Calculated properties

We ran PBEsol on Sc2PN in P4/mmm (remark: doubtful: the cell and its end members may not have kept one structure) and found that its energy of mixing from ScN and ScP in the Fm-3m structure is 407.5 meV/atom. We ran PBEsol on TlScF6 in R-3 (+1.2% uniaxial strain along [0001]) and found that its lowest optical phonon at the zone centre (negative if imaginary) is 82.61 cm⁻¹, its mean electronic relative permittivity is 2.548, its long-wavelength refractive index (mean over directions) is 1.596 and its birefringence (extraordinary less ordinary index) is 0.027. When BaSrAuAs in F-43m is calculated with r²SCAN+rVV10, the formation energy is -1.12 eV/atom. We ran PBEsol on Mo$_6$SiAs in Pm-3 and found that its resistivity at 300 K is 14.9 μΩ cm. We ran BLYP on TiNb2 in Cmcm and found that its volume is 18.4 Å³/atom. When GdAgO in P4/nmm is calculated with r2SCAN, the magnetic moment is 2.33 μB/atom. When Ca$_4$HfGe$_3$O$_{12}$ in P-1 is calculated with evGW0@r²SCAN, the calculated band gap is 5.67 eV. When Sr2La2NaLiS2Se4 in Amm2 is calculated with PBEsol, the static dielectric constant is 16.7. When BaCuGaGe$_2$ in I-4m2 (with the lattice vectors of BaAgGaGe$_2$) is calculated with r2SCAN, the resistivity times mean free path, ρλ (along c) is 41.72 10⁻¹⁶ Ω m². We ran MEAM (force field) on Pt7Ni in Fm-3m and found that its lowest optical phonon at the zone centre (negative if imaginary) is 82.47 cm⁻¹. When AgSnSb in F-43m is calculated with PET-OMat-S (machine-learned potential), the volume is 26.9 Å³/atom. We ran HSE06 on beta-MoB in Cmcm and found that its lowest optical phonon at the zone centre (negative if imaginary) is 204.7 cm⁻¹.